Simulation summary

Task: estimate the r²SCAN+rVV10 result for tetragonal PdCs2Br5 (I4/mmm).
Answer: density 4.39 g/cm³, energy above competing phases 2 meV/atom and cohesive energy 2.95 eV/atom

Q: What does r²SCAN give for orthorhombic V2BeO4 (Pnma)?
A: The density is 4.45 g/cm³, the energy above competing phases is 21 meV/atom and the cohesive energy is 6.22 eV/atom.

Task: estimate the PBE result for LiAlTe2 (I-42d).
Answer: density 3.92 g/cm³, energy above competing phases -43 meV/atom and cohesive energy 3.19 eV/atom

Task: estimate the r²SCAN+U result for monoclinic Mo2Cs2O7 (C2/c).
Answer: density 3.91 g/cm³ and energy above competing phases 19 meV/atom

Task: estimate the r²SCAN+rVV10 result for trigonal Ba2NI (P-3m1).
Answer: density 5.63 g/cm³, energy above competing phases -29 meV/atom and cohesive energy 3.99 eV/atom

As measured, Nb2O5 (C2/c) has a density of 5.29 g/cm³ (B, X-ray). As measured, Nb2O5 (phase not stated) has a cohesive energy of 6.79 eV per atom.
Task: estimate the PBE result for B-Nb2O5 (C2/c).
Answer: density 5.06 g/cm³, energy above competing phases 22 meV/atom and cohesive energy 6.87 eV/atom

Q: What does r²SCAN+rVV10 give for Mg8O7(OH)2 (R-3m)?
A: The density is 3.38 g/cm³, the energy above competing phases is 9 meV/atom and the cohesive energy is 5.08 eV/atom.

Task: estimate the PBE result for PbVOF5 (I4).
Answer: density 3.82 g/cm³ and cohesive energy 4.73 eV/atom

Task: estimate the r²SCAN+U result for ZnAlCrO4 (P-4m2).
Answer: density 5.01 g/cm³

Q: What does r²SCAN+rVV10 give for Li2MnN2 (P-3m1)?
A: The density is 3.93 g/cm³ and the cohesive energy is 3.94 eV/atom.

Task: estimate the r²SCAN result for tetragonal Al3Ag4Pd2Li3 (I4/mmm).
Answer: density 6.96 g/cm³, cohesive energy 3.35 eV/atom and states at Fermi level 0.27 per eV per atom

As measured, CrS (phase not stated) has a density of 4.1 g/cm³ and a cohesive energy of 824 kJ/mol (heats of formation).
Task: estimate the r²SCAN+rVV10 result for tetragonal CrS (I4/mmm).
Answer: density 3.67 g/cm³, cohesive energy 4.05 eV/atom and states at Fermi level 0.062 per eV per atom

Task: estimate the r²SCAN+U+rVV10 result for CoB2O3F2 (R32).
Answer: density 3.67 g/cm³ and energy above competing phases 152 meV/atom

Task: estimate the r²SCAN result for Cd2Al2Te5 (Imm2).
Answer: density 4.97 g/cm³, energy above competing phases 44 meV/atom and cohesive energy 2.83 eV/atom

Q: What does r²SCAN give for cubic Mn4LaAs12 (Im-3) (no spin)?
A: The density is 7.05 g/cm³, the cohesive energy is 3.22 eV/atom and the states at Fermi level is 1.349 per eV per atom.

Q: What does r²SCAN give for monoclinic Li6O13 (Pm)?
A: The density is 2.28 g/cm³, the energy above competing phases is 96 meV/atom, the cohesive energy is 3.32 eV/atom and the states at Fermi level is 0.23 per eV per atom.

Q: What does PBE give for monoclinic EuSiN2 (P21/c)?
A: The density is 6.30 g/cm³ and the cohesive energy is 5.41 eV/atom.

Task: estimate the PBE result for tetragonal OsMgLaSi2 (P4/nmm).
Answer: density 6.77 g/cm³, energy above competing phases 74 meV/atom, cohesive energy 5.16 eV/atom and states at Fermi level 0.61 per eV per atom

Q: What does PBEsol give for Mg2CuAs2 (P3m1)?
A: The density is 4.62 g/cm³ and the states at Fermi level is 0.36 per eV per atom.

Q: What does r²SCAN+rVV10 give for Rb2HfOF4 (P4/mmm)?
A: The density is 4.68 g/cm³, the energy above competing phases is 28 meV/atom and the cohesive energy is 5.37 eV/atom.

Q: What does r²SCAN+D4 give for Hg2AlBr4 (P-1)?
A: The density is 5.62 g/cm³.

Task: estimate the PBE result for monoclinic Ta4TiO5 (C2/m).
Answer: density 11.99 g/cm³, energy above competing phases 326 meV/atom, cohesive energy 7.16 eV/atom and states at Fermi level 0.29 per eV per atom

Task: estimate the r²SCAN+U result for monoclinic Fe3Na4O7 (C2).
Answer: density 3.01 g/cm³ and states at Fermi level 0.446 per eV per atom

Task: estimate the PBE result for monoclinic AlTlS2 (C2/c).
Answer: density 4.28 g/cm³, energy above competing phases 14 meV/atom and cohesive energy 3.78 eV/atom

In experiments on CrBiO3 (perovskite, C2/c), the density is 8.715 g/cm³ (from unit-cell volume).
Task: estimate the r²SCAN+U result for orthorhombic CrBiO3.
Answer: density 8.35 g/cm³ and energy above competing phases 57 meV/atom

Task: estimate the r²SCAN+rVV10 result for trigonal K3SeS2 (P31m).
Answer: density 2.32 g/cm³, energy above competing phases 5 meV/atom and cohesive energy 3.05 eV/atom

When LaAs (Fm-3m) is measured, the cohesive energy is 1039 kJ/mol, or 5.384 eV per atom (heats of formation).
Q: What does PBE give for rock-salt LaAs (Fm-3m)?
A: The density is 5.98 g/cm³, the energy above competing phases is -318 meV/atom, the cohesive energy is 5.17 eV/atom and the states at Fermi level is 0.06 per eV per atom.

Q: What does r²SCAN+rVV10 give for hexagonal CdCaGe (P-62m)?
A: The density is 5.51 g/cm³, the energy above competing phases is -70 meV/atom, the cohesive energy is 3.12 eV/atom and the states at Fermi level is 0.041 per eV per atom.

Q: What does PBE give for LiMnF4 (P21/c)?
A: The density is 3.22 g/cm³, the energy above competing phases is -6 meV/atom and the cohesive energy is 4.32 eV/atom.

Q: What does PBE give for trigonal MgLaIO6 (P-31c)?
A: The density is 5.12 g/cm³ and the cohesive energy is 4.68 eV/atom.

Q: What does r²SCAN give for orthorhombic CdCu2Mn4P4 (Pmm2)?
A: The density is 5.07 g/cm³, the energy above competing phases is 65 meV/atom, the cohesive energy is 3.55 eV/atom and the states at Fermi level is 0.03 per eV per atom.

Q: What does r²SCAN+rVV10 give for monoclinic HgSi2O4Cl2 (P21/m)?
A: The density is 3.93 g/cm³, the energy above competing phases is 60 meV/atom and the cohesive energy is 4.97 eV/atom.